Simulation summary

Task: estimate the HSE result for ZnRuGa (space group Cmcm).
Answer: E_form -0.27 eV atom⁻¹

Task: estimate the r2SCAN+D3(BJ) result for Zr3TiSe8 (space group R-3m).
Answer: E_form -1.48 eV atom⁻¹

Task: estimate the PET-MAD-S 1.6 (machine-learned potential) result for Sc4HfRu (space group P4/mmm).
Answer: E_form -0.22 eV atom⁻¹

Task: estimate the r²SCAN result for Lu2S2Se (space group Immm).
Answer: E_form -2.28 eV atom⁻¹

Task: estimate the revTPSS result for ZrTa2W3 (space group P4/mmm).
Answer: E_form 0.02 eV atom⁻¹

Task: estimate the WC result for BaB2SiS6 (space group P1) (remark: doubtful: it includes the strain energy of another functional's geometry).
Answer: E_form -0.94 eV atom⁻¹

Task: estimate the HSE result for La3Zn2Ge (space group P4/mmm) (remark: doubtful: it includes the strain energy of another functional's geometry).
Answer: E_form -0.47 eV atom⁻¹

Q: What does GGA-PBEsol give for Ti3In2 (space group R-3m)?
A: The E_form is -0.14 eV atom⁻¹.

Q: What does PET-MAD-S 1.6 (machine-learned potential) give for BGa3P3Sb (space group P3m1)?
A: The E_form is -0.14 eV atom⁻¹.

Task: estimate the r²SCAN result for CsNaCrCl6 (space group P312).
Answer: E_form -1.59 eV atom⁻¹

Q: What does GGA-PBEsol give for KRbCdFCl3 (space group Imm2)?
A: The E_form is -1.87 eV atom⁻¹.

Q: What does PET-OMAD-S (machine-learned potential) give for Ca2SeTe (space group P-6m2)?
A: The E_form is -1.66 eV atom⁻¹.

Task: estimate the HSE result for Ba2SrNSb (space group P4/mmm).
Answer: E_form -0.92 eV atom⁻¹

Q: What does r2SCAN-L give for Sr2PdAgP2 (space group P-6m2)?
A: The E_form is -0.93 eV atom⁻¹.

Task: estimate the DFT-LDA result for Mg2Ga2O5 (space group R3m).
Answer: E_form -2.55 eV atom⁻¹

Task: estimate the SCAN+rVV10 result for Zn2LaSi2 (space group P4/mmm).
Answer: E_form -0.40 eV atom⁻¹

Task: estimate the GGA-PBEsol result for OsGaAl (space group I4mm).
Answer: E_form -0.37 eV atom⁻¹

Q: What does HSE give for AuTe2S (space group Cm)?
A: The E_form is 0.07 eV atom⁻¹.

Q: What does r2SCAN+D3(BJ)-ATM give for YLuSi2O7 (space group C2)?
A: The E_form is -3.53 eV atom⁻¹.

Task: estimate the r²SCAN result for MgTeO4 (space group I-4) (remark: doubtful: two programs disagree under PBEsol).
Answer: E_form -1.58 eV atom⁻¹

Task: estimate the HSE result for K3RbCl4F4 (space group Amm2).
Answer: E_form -1.87 eV atom⁻¹

Task: estimate the MS0 result for AgHg2ScSe3S (space group Cm) (remark: doubtful: it includes the strain energy of another functional's geometry).
Answer: E_form -0.63 eV atom⁻¹

Task: estimate the TPSS result for Pb3GeS4 (space group Amm2) (remark: doubtful: it includes the strain energy of another functional's geometry).
Answer: E_form -0.46 eV atom⁻¹

Task: estimate the GGA-PBEsol result for BaCa2LaIr (space group P4/mmm).
Answer: E_form -0.24 eV atom⁻¹

Task: estimate the PET-MAD-S 1.6 (machine-learned potential) result for LaTeF (space group P4/nmm).
Answer: E_form -3.07 eV atom⁻¹

Q: What does r²SCAN give for YAuOS (space group Cmme)?
A: The E_form is -2.17 eV atom⁻¹.

Task: estimate the MACE-MPA-0 (machine-learned potential) result for PtCuGa (space group P6_3/mmc).
Answer: E_form -0.37 eV atom⁻¹

Task: estimate the r²SCAN result for Lu2TaBiO8 (space group C2).
Answer: E_form -2.84 eV atom⁻¹

Q: What does PET-OMAD-S (machine-learned potential) give for CdSnS2 (space group P4/mmm)?
A: The E_form is -0.49 eV atom⁻¹.

Task: estimate the PET-OMat-S (machine-learned potential) result for SrAlSi (space group P4/nmm) (remark: doubtful: it relaxed to a cell whose proportions differ from the given one's by over 8%).
Answer: E_form -0.31 eV atom⁻¹

Q: What does GGA-PBEsol give for Cd2Zn3S5 (space group Imm2)?
A: The E_form is -0.75 eV atom⁻¹.

Q: What does vdW-DF give for SrCaPt2Ga2 (space group P-3m1) (remark: doubtful: it includes the strain energy of another functional's geometry)?
A: The E_form is -0.93 eV atom⁻¹.